Q: What does DFT-PBEsol give for tetragonal ordered Hf0.5Zr0.25Ti0.25CuSi2 [I4mm] (remark: doubtful: it includes the strain energy of another functional's geometry)?
A: The E_form is -0.5 eV atom⁻¹.

Q: What does DFT-PBE give for tetragonal RhO2 [P42/mnm]?
A: The D(E) averaged from about 0.2 eV below to about 0.2 eV above EF is 0.652 states/eV per atom.